Calculated properties

When the fragmentation of surface-bound Al(CH3)2Cl into Al(CH3)Cl and CH3 adsorbates on Al-terminated Al3Ta(110) after preadsorption of 7.2 × 10¹⁴ Br atoms/cm² (1.4 nm² cell) is calculated with rev-vdW-DF2 (remark: this method missed its lab check on clean surfaces' barriers; the surface itself rearranges; the layer rearranges into a lower form than its reference; the barrier may be far too high, as the path may not begin at the reactant's lowest pose; counts from the reactant's rearranged layer; the top may be too high, as its layer is in a higher form than the reactant's; may include a further rebuilding of the surface), the E_TS − E_IS, with the adsorbed reactant as initial state is 1.34 eV.

We ran HISS on a vacancy of N next to interstitial H in β-Si3N4 in P63/m (on the N site with 3 Si neighbours at a mean 1.73 Å, net spin 0 μB at charge +2 and 1 μB at charge +1) (remark: one charge is never the lowest (negative U)) and found that its ΔQ in the one-dimensional configuration coordinate diagram (+2/+1) is 3.00 amu^½ Å and its largest atomic displacement between the +2 and +1 charge states is 0.66 Å.

We ran LAK on r²SCAN geometries on a Zn atom (bonded to 4 O at 1.86 to 2.06 Å) in amorphous Ga-Zn oxide (Ga:Zn = 5:1) (defect-free, quenched sample 4) (remark: such values missed their lab check; a learned potential made the glass) and found that its ⁶⁷Zn NMR quadrupolar coupling parameter C_Q is -28.8 MHz.

When a C atom (bonded to H and 2 C, and to Ru of the surface; one of 4 alike) of intact adsorbed RuCp2 on clean Ru(0001) surface (coverage 0.99 per nm²) is calculated with RPBE ΔSCF on r²SCAN+rVV10 geometries (remark: its lab check passed, but had no case like this; partly dissociated, with a bond stretched by over 18%), the C 1s BE (vs. E_F, one-point calibration to experiment) is 284.14 eV.

When cleavage along the (10-10) plane of In1 P1 in P6_3mc (wurtzite structure, cut between atomic planes 2.41 Å apart, with In and P outermost on both sides) is calculated with r2SCAN (remark: on a k-mesh that may miss the band edges), the calculated bandgap at a rigid opening displacement of 1.4 Å is 0.55 eV, the calculated bandgap at a rigid opening displacement of 1.9 Å is 0.43 eV, the calculated bandgap at a rigid opening displacement of 2.6 Å is 0.36 eV and the calculated bandgap at a rigid opening displacement of 3.6 Å is 0.35 eV.

When the Si3H8* → SiH3SiHSiH3* + H* step on Si-terminated Mo3Si(110) at a PF3 precoverage of 3.7 nm⁻² (1.35 nm² cell) is calculated with harmonic transition-state theory on RPBE//rev-vdW-DF2 (remark: the barrier may be too high, as the path starts above the reactants' lowest state; the layer rearranges into a higher form than its reference, and a lower one may exist), the log10 of the reactive sticking coefficient at 300 °C, neglecting site blocking by the layer is -19.4.

We ran optB88-vdW//rev-vdW-DF2 on adsorbed H2O2 on the rhodium (111) surface already bearing 1.9 methylcyclopentadienyl groups per square nanometer (1.57 nm² cell) (remark: the same calculation in rev-vdW-DF2 missed its lab check on clean surfaces) and found that its binding energy to the surface (negative if bound) is -0.77 eV.

We ran HSE06 (partly with r²SCAN force constants) + T-matrix and Boltzmann transport on iron at the zinc position (FeZn) in Ga1 In1 O4 Zn1 in R3m (ordered model, charge +1, 5 unpaired electrons, no free-carrier scattering, 1e20 defects/cm³) (remark: the same calculation in r2SCAN missed its lab check on dopants that give free carriers; the defect's scattering is probably a little low; leaves out scattering by the defect's spin or reorientation; the real, disordered material conducts heat much less well) and found that its average rate of phonon scattering by defects at 0.5 THz from bond-stiffness changes alone is 0.0022 ns⁻¹ and its average rate of phonon scattering by defects at 1.5 THz from bond-stiffness changes alone is 0.37 ns⁻¹.

When an O atom (neighbours Ga at 1.84 Å (which has 5 O), In at 2.09 Å (4 O), In at 2.17 Å (5 O); 2.44 Å from the defect) at an O vacancy holding two H (charge 0; as two H on metals; the missing O was bonded to 2 In and 1 Ga; nearest metals Ga at 1.9 Å, In at 2.0 Å, In at 2.1 Å, In at 3.4 Å and In at 3.8 Å) in a-InGaO (In:Ga = 2:1) is calculated with r2SCAN (remark: such values missed their lab check; a learned potential made the glass; the structure isn't a minimum in HSE06; includes a lasting rearrangement of the glass), the ¹⁷O C_Q is 4.31 MHz and the quadrupolar asymmetry parameter η_Q is 0.29.

When Hf on Ga's site next to a vacancy of Ga in β-Ga2O3 in C2/m (on the Ga site with 4 O neighbours at a mean 1.84 Å and the Ga site with 4 O neighbours at a mean 1.84 Å, net spin 1 μB at charge -1 and 0 μB at charge -2, in a metastable form at charge -1) is calculated with DD-r²SCAN (remark: it has rearranged away from the named sites; one charge is never the lowest (negative U); the host also self-traps holes; from an extrapolated curve; such barriers missed their lab check, and real ones can be far lower), the classical h⁺ capture barrier (CCD curve crossing, q_initial = -2) is 0.20 eV.

When a single interstitial Ru atom in a-ZrSiO4 (charge +2, mean over cells' lowest sites) is calculated with r2SCAN (remark: this method missed its lab check; a learned potential made the glass), the distance from Ru to its nearest neighbor is 1.96 Å.

When a vacuum-separated Hf0.5Zr0.5O2 (111) slab containing 6 cation layers and constructed from the monoclinic structure (space group P21/c) (Hf and Zr in alternate planes, bare, doped with 1 Si for Hf per 49 Å² cell, dopants in the second cation layer) is calculated with r²SCAN+rVV10 (remark: not checked against measurements), the mean change on doping in the bond vectors of cation layer 1, counted from the face near the dopants is 0.30 Å, the mean change on doping in the bond vectors of cation layer 2, counted from the face near the dopants is 0.35 Å, the mean change on doping in the bond vectors of cation layer 3, counted from the face near the dopants is 0.13 Å, the mean change on doping in the bond vectors of cation layer 4, counted from the face near the dopants is 0.05 Å, the mean change on doping in the bond vectors of cation layer 5, counted from the face near the dopants is 0.03 Å and the mean change on doping in the bond vectors of cation layer 6, counted from the face near the dopants is 0.01 Å.

When the silicon–magnesium complex (SiC–MgSi) in 4H-SiC (4H polytype, charge -1, spin 1/2, on the quasi-cubic site of C and the quasi-cubic site of Si, about C3v symmetry, nucleus: C with 4 Si at 1.87 to 1.89 Å, 5.8 Å from the atom with the most spin, mean of 6 alike) is calculated with r²SCAN on HSE06 geometries, the N↑ − N↓ in the atom's Voronoi cell is 0.003 electrons.

We ran HSE06 on carbon in an interstitial position (C_i) in theta-Al2O3 (in the lowest form on its migration path) (remark: not checked against measurements) and found that its relaxation volume for q = -2, E_F at the VBM is 14.6 Å³ and its relaxation volume ΔV_rel of the -2 charge state, Fermi energy at the conduction band edge is 0.1 Å³.

We ran ωB97M-V/SMD//B3LYP-D4 on the first intermediate in the aqueous cleavage of the Si-O bond of Si(OH)2-O in the ring Si(OH)2O(SiH2O)3 (a cluster model of SiO2) by HF2⁻ with NH4⁺ (3 further explicit waters, etchant at 1 mol/L, its parts already together, associative path; at this point: adduct) and found that its Si-O Wiberg bond order (bond to the leaving group) is 0.64, its central Si atomic charge (IAO) is 1.90 e, its partial charge on the leaving oxygen from intrinsic atomic orbital analysis is -1.00 e and its Si–F Wiberg index for the newly created bond is 0.45.

When one O atom captured by the V monovacancy in Al1 C1 V2 in P6_3/mmc (O next to 3 Al and 1 V, including the vacancy's formation, O taken from H2O with release of H2, removed V referred to the pure element) is calculated with RPBE on rescaled r²SCAN geometries (remark: not checked against measurements), the heat of solution without zero-point correction is 2.81 eV and the solution energy including r2SCAN zero-point energy is 2.61 eV.

When a Zn atom (neighbours O at 1.93, 2.00 and 2.05 Å; H at 1.66 Å; nearest metal Zn at 2.92 Å; 1.66 Å from the defect) at an O vacancy holding two H (charge 0; as two H on metals; the missing O was bonded to 4 Zn; nearest metals Zn at 1.8 Å, Zn at 2.1 Å, Zn at 2.4 Å, Zn at 2.8 Å and Ga at 3.4 Å) in a-In–Ga–Zn–O with cation ratio In:Ga:Zn = 1:3:6 is calculated with r2SCAN (remark: such values missed their lab check; a learned potential made the glass), the ⁶⁷Zn NMR quadrupolar coupling parameter C_Q is -13.1 MHz and the quadrupolar asymmetry parameter η_Q is 0.40.

When an In atom (bonded to 5 O; 3.46 Å from the defect) at an O vacancy (charge +2; the missing O was bonded to 2 In and 1 Ga; nearest metals Ga at 1.8 Å, In at 2.4 Å, In at 2.6 Å, Zn at 3.2 Å and In at 3.5 Å) in a-In–Ga–Zn–O with cation ratio In:Ga:Zn = 5:1:6 is calculated with r2SCAN (remark: such values missed their lab check, which had only other elements; a learned potential made the glass), the ¹¹⁵In nuclear quadrupole coupling constant (C_Q) is 234 MHz and the quadrupolar asymmetry parameter η_Q is 0.44.

When near-interface O vacancy in Al2SiO5/GaN(0001) (3.3 Å into the amorphous Al2SiO5 from interface 1, the Ga face, (0001), of GaN against Al2SiO5, at a site bonded to 2 Al + 1 Si) is calculated with HSE06 (remark: one site in one model; a metastable level; this method missed its lab check), the (+1/0) charge transition level above the VBM of GaN is 1.72 eV, the conduction band minimum of GaN minus the (+1/0) charge transition level is 1.49 eV, the trap energy E_T − E_V for the +1/0 transition, with respect to the a-Al2SiO5 valence band is 2.55 eV and the separation between the amorphous Al2SiO5 conduction-band edge and the +1/0 trap level, E_C − E_t is 3.16 eV.

We ran r2SCAN on the hydrogen–lanthanum complex (H_i–La_Hf) in hafnon (HfSiO4) (charge 0, C1 symmetry, local vibrational mode: the highest of 4, mainly a stretch of O-H) and found that its fractional contribution of the defect's hydrogen atom to the kinetic energy of the mode is 0.94, its fractional contribution to the kinetic energy of the mode from one oxygen atom located 0.99 Å from the defect hydrogen is 0.06 and its inclination to the c axis of the motion of the hydrogen atom in the defect is 86 °.

When an O atom (bonded to 1 In and 2 Ga; 3.76 Å from the defect) at interstitial H (charge -1; as H on metal; nearest metals Zn at 1.7 Å, Ga at 1.7 Å, Zn at 2.6 Å, Ga at 3.2 Å and In at 3.3 Å) in a-In–Ga–Zn–O with cation ratio In:Ga:Zn = 1:1:2 is calculated with LAK on r²SCAN geometries (remark: such values missed their lab check; a learned potential made the glass; usually not the lowest form at this charge; includes a lasting rearrangement of the glass), the ¹⁷O C_Q is 5.03 MHz.

When a Ge vacancy near the interface of GeO2 on Ge(001) (7.9 Å into the Ge from interface 1, at a site bonded to 4 Ge, Fermi level at the VBM of Ge, against Ge) is calculated with r2SCAN (remark: one site in one model; not converged with the cell's size; not checked against measurements), the E_f (q = +1) is 3.32 eV, the E_f (q = -1) is 2.74 eV, the E_f (q = -2) is 2.75 eV and the E_f (q = -3) is 3.27 eV.

We ran r²SCAN molecular dynamics on one impact of a neutral 15 eV Ar atom on Cl:Si0.5Ge0.5(100)-2×1 with one terminal Cl on each of the two atoms of every dimer (incident along the normal, on a line that passes 0.53 Å from Cl 2.0 Å above the top and 1.22 Å from Ge at the top, slab at 0 K, depths below the host's highest atom, negative above it) (remark: one trajectory, not a mean) and found that its depth of the incident particle at 1.3 fs is -5.68 Å, its depth of the incident particle at 8.9 fs is -5.03 Å, its depth of the incident particle at 16.6 fs is -4.38 Å, its depth of the incident particle at 25 fs is -3.74 Å, its depth of the incident particle at 29.2 fs is -3.50 Å and its depth of the incident particle at 41.7 fs is -3.21 Å.

When a C atom (bonded to 6 Ti at 2.03 to 2.16 Å; 4.1 Å from the defect's centre; 2.0 Å into the electrode from the electrode's outer plane) at N on C's site (2.1 Å into the electrode from the electrode's outer plane) in a stack of monoclinic HfO2(001) sandwiched between Ti3AlC(001) electrodes is calculated with r²SCAN ΔSCF (remark: atoms' shifts narrowly missed their lab check; one small model of the interface; the stack's own moments are left out), the C 1s core-level shift relative to the same atom in the defect-free structure is 0.02 eV.

When a regular Si-Si bond near the interface of SiO2 on relaxed Si0.75Ge0.25(001) (0.7 Å into the Si0.75Ge0.25 from interface 2, at a site bonded to 1 O + 3 Si) is calculated with r2SCAN (remark: one site in one model; shallow levels aren't counted), the charge state stable throughout the band gap of Si0.75Ge0.25 is 0.00 e.

We ran PBEsol ΔSCF on r²SCAN+rVV10 geometries on a Si atom (in C2H9N2Si; bonded to H and 2 N, and to O of the surface) of the adsorbed product of the step O-SiH(NMe2)2* + NH3 → O-SiH(NH2)(NMe2)* + HNMe2 (earlier: SiH(NMe2)3 binds at O-H and loses NMe2 as HNMe2) on (101)-oriented α-cristobalite SiO2 with a single-silanol surface concentration of 4.9 × 10¹⁴ cm⁻² (coverage 0.61 per nm²) (remark: its lab check passed, but had no case like this; the product may have lower forms) and found that its E_B(Si 2p3/2) (adsorbate-free surface E_vac = 0, calibrated to one experimental line) is 107.47 eV and its Si 2p3/2 binding energy shift relative to the substrate peak is -0.94 eV.

We ran transition-state theory on RPBE with r²SCAN+rVV10's prefactor on a single Co adatom at a square-microfacet (A-type) step on the Re(0001) surface (remark: the same calculation in r2SCAN+rVV10 missed its lab check on barriers; functionals disagree on its spin) and found that its per-path rate constant for hopping along the foot of the step at 25 °C is 0.0028 s⁻¹, its per-path rate constant for hopping along the foot of the step at 100 °C is 3.3 s⁻¹, its per-path rate constant for hopping along the foot of the step at 250 °C is 11000 s⁻¹ and its per-path rate constant for hopping along the foot of the step at 400 °C is 930000 s⁻¹.

We ran ωB97M-V/SMD//B3LYP-D4 on the second transition state of the Si-N bond-breaking wet-etch reaction of Si(NH2)2(OH)-NH2 (SiN_x cluster model) with aqueous H2F3⁻ (3 further explicit waters, etchant at 1 mol/L, associative path; at this point: Si-N breaks) and found that its Si-N Wiberg bond order (bond to the leaving group) is 0.08, its central Si atomic charge (IAO) is 1.88 e and its partial charge on the leaving nitrogen from intrinsic atomic orbital analysis is -0.86 e.

We ran LAK on r²SCAN geometries on ZnO (P63mc) with Ge on 6.25% of the Zn sites (2.6×10²¹ cm⁻³) (periodic array of neutral dopants, at the undoped r2SCAN lattice, site symmetry m, no spin-orbit coupling) (remark: not checked against measurements) and found that its doped-to-undoped conduction band velocity ratio at the filling level for one electron per dopant, corrected for supercell band folding is 0.87, its unfolded conduction-band spectral weight at the Fermi level expected for one electron per dopant is 68 %, its projection of the conduction band onto Ge atoms at the Fermi energy for one electron per dopant atom is 5.7 % and its contribution of the replaced host atom to the conduction band before doping, at the Fermi level for one electron per dopant is 2.7 %.

We ran B3LYP-D4/C-PCM with no outer waters on [Mn(C3H2O4)(H2O)4]⁺ dissolved in water (octahedral, quintet, ligand bound by 2 carboxyl O; ligand, in any protonation state: malonate) and found that its bond distance between the manganese centre and the carboxyl O donor atom is 1.868 Å, its r_min(Mn–O_water) is 2.021 Å and its length of the longest manganese–water bond is 2.231 Å.

We ran r2SCAN on an O atom (bonded to 3 In and 1 Ga; 3.62 Å from the defect) at interstitial H (charge +1; as a hydroxyl; nearest metals In at 2.7 Å, In at 2.7 Å, In at 2.8 Å, Ga at 3.0 Å and Ga at 3.4 Å) in a-InGaO (In:Ga = 1:1) (remark: not checked against measurements; a learned potential made the glass; without the cell's charged background, about 0.2 eV higher per unit of positive charge; with the core hole its sign may differ) and found that its initial-state ΔBE(O 1s) vs. the O mean in the defect-free film is 0.81 eV and its initial-state O 1s core-level binding energy shift relative to the same atom in the defect-free structure is 0.17 eV.

When Ir(CH2CHCH2) adsorbed on Ir(100) is calculated with rev-vdW-DF2, the d_min(Ir_ads-Ir_surf) is 2.49 Å, the minimum bond length from adsorbed-species carbon to surface iridium is 2.14 Å, the adsorbate C–H bond length is 1.10 Å, the C–C bond length in the adsorbate is 1.49 Å and the adsorbate Ir–C bond length is 2.06 Å.